{"compound": "ordered Zr2Ge0.5Si0.5", "space_group": "P4/mcc", "method": "DFT-HSE06", "density of states within about 0.4 eV of the Fermi level [states/eV per atom]": 0.392}
{"compound": "NiAs-type TiSe", "system": "Al on the Ti site (Al(Ti)), 1 out of 18", "method": "DFT-PBEsol", "density of states within about 0.4 eV of the Fermi level [states/eV per atom]": 0.648}
{"compound": "Ti2Rh", "space_group": "I4/mmm", "method": "TM", "density of states within about 0.4 eV of the Fermi level [states/eV per atom]": 0.606}
{"compound": "Sr2Au4InSn3", "space_group": "C222", "method": "mBEEF", "density of states within about 0.4 eV of the Fermi level [states/eV per atom]": 0.392}
{"compound": "RuCoCu2Al4", "space_group": "P4mm", "system": "Sn on the Al site (Sn(Al)) (next to 6 Al, 4 Co and 4 Cu), 1 out of 16", "method": "DFT-PBEsol", "density of states within about 0.4 eV of the Fermi level [states/eV per atom]": 0.331, "spin polarisation near the Fermi level [%]": -0.90, "net spin moment of the cell [μB]": 1.284, "largest spin moment on one atom [μB]": 0.392}
{"compound": "LaIr4Se8", "space_group": "R-3m", "method": "MS-PBEl", "density of states within about 0.4 eV of the Fermi level [states/eV per atom]": 0.458}
{"compound": "Ru2NiB2", "space_group": "P4/mbm", "system": "Co on the Ru site (Co(Ru)), 1 out of 16", "method": "optB86b-vdW", "density of states within about 0.4 eV of the Fermi level [states/eV per atom]": 0.681}
{"compound": "ZrRuAl", "space_group": "P31m", "system": "neutral Al vacancy (V(Al)), cell size N_atoms = 27", "method": "BEEF-vdW", "density of states within about 0.4 eV of the Fermi level [states/eV per atom]": 0.690}
{"compound": "Sn2TiS4Se2", "space_group": "C2/m", "method": "vdW-DF-C09", "density of states within about 0.4 eV of the Fermi level [states/eV per atom]": 0.227}
{"compound": "Hf4SSe6Te", "space_group": "P3m1", "system": "O on the Se site (O(Se)) (site 6 of 6), 1 out of 24", "method": "r2SCAN+D3(BJ)-ATM", "remark": "doubtful", "density of states within about 0.4 eV of the Fermi level [states/eV per atom]": 0.124}
{"compound": "ordered Ge2.5Si2.5C", "space_group": "P1", "system": "Ga on the Si site (Ga(Si)) (site 5 of 5), 1 out of 10", "method": "DFT (LDA)", "density of states within about 0.4 eV of the Fermi level [states/eV per atom]": 0.131}
{"compound": "Zr4PtGa3", "space_group": "Pmm2", "system": "neutral Ga-on-Pt antisite defect (Ga(Pt)), cell size N_atoms = 32", "method": "DFT-PBEsol", "density of states within about 0.4 eV of the Fermi level [states/eV per atom]": 0.740}